{"formula": "ordered K₁.₅Na₀.₅FeO₄", "sg": "P3̄m1, trigonal", "xc": "r2SCAN", "bulk modulus [GPa]": 35}
{"formula": "chalcopyrite copper gallium telluride", "xc": "the RPA on formation and cohesion (on r²SCAN's orbitals)", "RPA formation energy [eV atom⁻¹]": -0.39, "cohesive energy in the random-phase approximation [eV atom⁻¹]": 2.99, "expt.": "formation enthalpy = -0.4358 eV/atom, cohesive energy = 3.239 eV per atom (heat of atomization)"}
{"formula": "AgTe₅", "sg": "Cmcm, orthorhombic", "xc": "r²SCAN+rVV10", "mass per unit volume [g/cm³]": 7.03, "E_hull (compound itself excluded from the hull) [meV atom⁻¹]": 22, "cohesive energy (E_coh) [eV atom⁻¹]": 2.61, "total DOS at the Fermi energy [per eV per atom]": 0.53}
{"formula": "sodium silicide (NaSi)", "sg": "C2/c, monoclinic", "xc": "r²SCAN+rVV10", "elastic shear modulus [GPa]": 13, "modulus of elasticity [GPa]": 32}